Simulation summary

According to optB86b-vdW on r²SCAN geometries, vacancy-mediated migration of rhenium in cubic ruthenium monosilicide (space group Pm-3m, No. 221) (substitutional on the Ru site, paired with V_Ru) (remark: the same calculation in r2SCAN missed its lab check) has a diffusion activation energy at constant vacancy concentration of 4.28 eV.
According to PBEsol on r²SCAN geometries, Re migration by the vacancy mechanism in Mo3Al (space group Pm-3n) (on Mo's site, paired with a vacancy of Mo) (remark: the same calculation in r2SCAN missed its lab check; an upper bound) has a diffusion activation energy at constant vacancy concentration of 3.38 eV.
At the optB86b-vdW on r²SCAN geometries level, vacancy-mediated migration of palladium in cubic zirconium carbide (space group Fm-3m, No. 225) (substitutional on the C site, paired with V_C) (remark: the same calculation in r2SCAN missed its lab check) shows a diffusion activation energy at constant vacancy concentration of 3.01 eV.
At the RPBE on r²SCAN geometries level, vacancy-mediated migration of platinum in hexagonal AlCTa2 (space group P63/mmc, No. 194) (substitutional on the Al site, paired with V_Al) (remark: the same calculation in r2SCAN missed its lab check) shows a diffusion activation energy at constant vacancy concentration of 0.72 eV.
According to PBEsol on r²SCAN geometries, vacancy-mediated migration of calcium in orthorhombic dimolybdenum carbide (space group Pbcn, No. 60) (substituting for Mo, with an Mo vacancy partner, cell setting a < c < b) (remark: the same calculation in r2SCAN missed its lab check) has a diffusion activation energy at constant vacancy concentration of 2.56 eV.
At the optB86b-vdW on r²SCAN geometries level, Pd migration by the vacancy mechanism in RhSi (space group Pnma) (on Rh's site, paired with a vacancy of Rh, axes b < a < c) (remark: the same calculation in r2SCAN missed its lab check; an upper bound) shows a diffusion activation energy at constant vacancy concentration of 2.72 eV.
According to optB86b-vdW on r²SCAN geometries, vacancy-mediated migration of zirconium in cubic trinickel silicide (space group Pm-3m, No. 221) (substitutional on the Ni site, paired with V_Ni) (remark: the same calculation in r2SCAN missed its lab check) has a diffusion activation energy at constant vacancy concentration of 0.56 eV.
At the optB86b-vdW on r²SCAN geometries level, Co migration by the vacancy mechanism in Pd2Si (space group P-62m) (on Pd's site, paired with a vacancy of Pd) (remark: the same calculation in r2SCAN missed its lab check; a lower path may be missing) shows a diffusion activation energy at constant vacancy concentration of 1.52 eV.
According to RPBE on r²SCAN geometries, Ca migration by the vacancy mechanism in Ni2Al3 (space group P-3m1) (on Al's site, paired with a vacancy of Al) (remark: the same calculation in r2SCAN missed its lab check) has a diffusion activation energy at constant vacancy concentration of 0.51 eV.
According to optB86b-vdW on r²SCAN geometries, Ge migration by the vacancy mechanism in VN (space group P-6m2) (on N's site, paired with a vacancy of N) (remark: the same calculation in r2SCAN missed its lab check; a structure wasn't relaxed in its final electronic state) has a diffusion activation energy at constant vacancy concentration of 3.09 eV.
At the optB86b-vdW on r²SCAN geometries level, vacancy-mediated migration of calcium in cubic titanium carbide (space group Fm-3m, No. 225) (substitutional on the Ti site, paired with V_Ti) (remark: the same calculation in r2SCAN missed its lab check; an upper bound; a lower path may be missing) shows a diffusion activation energy at constant vacancy concentration of 2.88 eV.
At the PBEsol on r²SCAN geometries level, vacancy-mediated migration of nickel in orthorhombic titanium monosilicide (space group Pnma, No. 62) (replacing titanium, paired with a titanium vacancy, with b < c < a) (remark: the same calculation in r2SCAN missed its lab check) shows a diffusion activation energy at constant vacancy concentration of 2.86 eV.